First-principles data

Q: What does DFT-r2SCAN give for LaIr4Pb [F-43m]?
A: The shear elastic modulus is 17 GPa and the elastic modulus is 49 GPa.

Q: What does r2SCAN+U give for the nickel vanadium oxide NiVO3 [Cmcm, orthorhombic]?
A: The maximum local magnetic moment is 1.65 μ_B, the magnetisation μ_0M is 0.00 T and the energy advantage of parallel spin alignment over the best alternative arrangement is -6 meV per magnetic atom.

Q: What does r2SCAN+U give for BaMoO3 [P21/m]?
A: The average volume per atom is 14.1 Å3/atom.

Q: What does DFT-r2SCAN give for the potassium copper sulfide KCu4S3 [P6_3/mmc, hexagonal]?
A: The formation energy from the elements is -0.50 eV/atom.